According to r2SCAN meta-GGA, Ag6InSb (P4/mmm) has a NN Ag–Ag separation of 2.96 Å, a first-neighbor distance r(Ag–In) of 2.96 Å and a first-neighbor distance r(Ag–Sb) of 2.97 Å.

According to r2SCAN meta-GGA, alluaudite-type KCu4(AsO4)3 has an effective mass of conduction electrons along a direction inclined 8° to the reciprocal lattice vector a* of 4.5 m₀.

According to r2SCAN meta-GGA, Hf3Rh5 (Pbam) has a first-neighbor distance r(Hf–Rh) of 2.63 Å.

At the r2SCAN meta-GGA level, CuScSnTe2Se (Cmcm) shows a Bader volume averaged over Cu sites of 14.6 Å³, a Bader volume averaged over Sc sites of 11.5 Å³, a Bader volume averaged over Sn sites of 24.2 Å³, a Bader volume averaged over Te sites of 35.6 Å³ and a Bader volume averaged over Se sites of 27.5 Å³.

At the r2SCAN+rVV10 level, C5H9N2O8Tm (C2221) (remark: 4f levels left out) shows a rate of change of the band gap with pressure of -27.7 meV/GPa, a calculated volumetric deformation potential of the energy gap of 1.29 eV, a calculated rate of change of the minimum vertical gap with the natural logarithm of volume of 0.84 eV and a bulk modulus under hydrostatic loading of 46.4 GPa.

According to r2SCAN shifted to the HSE06 gap with spin–orbit coupling, FrBiTe2 (R-3m) has a refractive index at 589 nm (E ⊥ c) of 4.12 and a refractive index n_c at 589 nm of 4.03.

According to r2SCAN meta-GGA, ordered Zn3In0.25Ga1.75 (R-3m) has an absorption cross section per unit volume of a small sphere in water from 400 to 700 nm of 3.7 μm²/μm³ and an absorption cross section per unit volume of a small sphere in water from 700 to 1350 nm of 1.0 μm²/μm³.

At the r2SCAN meta-GGA level, Sr2GaSbS5 (Cmc21) shows a Ga 4s PDOS per atom integrated over occupied states of 1.0, a normalized first moment of the occupied Ga 4s projected density of states about the VBM of -7.87 eV, a Ga 4p PDOS per atom integrated over occupied states of 1.7, a Sb 5s PDOS per atom integrated over occupied states of 1.9, a normalized first moment of the occupied Sb 5s projected density of states about the VBM of -7.92 eV and a Sb 5p PDOS per atom integrated over occupied states of 2.3.

At the r2SCAN meta-GGA level, La2Rh3Ir3B4 (P2/m) shows a C44 of 112 GPa, a C55 of 150 GPa, a C66 of 107 GPa, a C15 of 2.4 GPa, a C25 of 1.8 GPa and a C35 of 4.1 GPa.

According to r2SCAN meta-GGA, Hf2PtAu6 (C2/m) has a resistivity–mean free path product along the worst axis of 31.0 ×10⁻¹⁶ Ω m².

At the r2SCAN meta-GGA level, Ti2NiPd9 (P4/mmm) shows a volume scaling exponent of the magnetic moment of 0.79 and a bulk modulus under hydrostatic loading of 185 GPa.

At the HSE06 hybrid DFT level, Ca7SeCl12 (R-3) shows a calculated VBM–CBM gap of 5.8 eV.

At the r2SCAN meta-GGA level, LaFeGe2 (Cmmm) shows a Fermi-level density of states of 0.53 per eV per atom.

At the r2SCAN+U+rVV10 level, RbMnVCl6 (C2) shows an effective density of states in the valence band at 300 K of 7.7e+20 cm⁻³, a VB1–VB2 splitting in the spin channel of the VBM of 0.00 eV and an energy spacing ΔE between the α- and β-spin valence-band tops of 1.22 eV.

At the r2SCAN meta-GGA level, Co2Pd3 (R-3m) shows a Bader volume averaged over Co sites of 11.5 Å³ and a Bader volume averaged over Pd sites of 14.8 Å³.

At the r2SCAN meta-GGA level, Mg6IrPt5 (P2/m) shows a reflectance at 450 nm of 61 %, a reflectance at 550 nm of 64 %, a reflectance at 633 nm of 68 % and a reflectance at 650 nm of 69 %.

At the r2SCAN+U level, TlNiCl3 (P6_3/mmc) shows an asymptotic Curie temperature of -31 K.

According to r2SCAN+rVV10, HfTaSe4 (C2/m) has a lightness (L*) of 68, an a* coordinate in CIELAB color space of 1, a color parameter b* of 12 and a CIELAB chroma of 12.

At the r2SCAN meta-GGA level, Rh2Zn5 (R-3m) shows a resistivity–mean free path product along the worst axis of 19.9 ×10⁻¹⁶ Ω m².

At the r2SCAN meta-GGA level, LiAl(PO4)(OH) (P-1) shows a C44 of 92.5 GPa, a C55 of 81.5 GPa, a C66 of 66.6 GPa, a C14 of -0.3 GPa, a C15 of 3.7 GPa and a C16 of -4.1 GPa.

At the r2SCAN+rVV10 level, CaSbS2I (C2/m) shows an E_above_hull of 25 meV/atom, a cohesive energy of 3.72 eV/atom, a density ρ of 4.14 g/cm^3 and an energy of formation including the spin-orbit interaction of -1.186 eV/atom.

According to r2SCAN meta-GGA, AgGaGeS4 (I-4) has a Bader volume averaged over Ag sites of 21.6 Å³, a Bader volume averaged over Ga sites of 12.7 Å³, a Bader volume averaged over Ge sites of 12.9 Å³ and a Bader volume averaged over S sites of 28.0 Å³.

At the r2SCAN meta-GGA level, Fr2NiH4 (P4_2/mnm) shows an E_above_hull of 0.0 meV/atom, a density ρ of 5.01 g/cm^3 and an energy of formation including the spin-orbit interaction of -0.213 eV/atom.

According to r2SCAN shifted to the HSE06 gap, Hf2CoIrBi2 (Pm) has a calculated absorption onset relative to the band gap of 0.10 eV, a threshold energy for direct absorption of 10 per micrometer of 1.90 eV, a direct-transition absorption coefficient α(589 nm) of 14 per μm and a limiting efficiency of a 0.5-micrometre-thick solar cell based on the direct absorption spectrum of 25.7 %.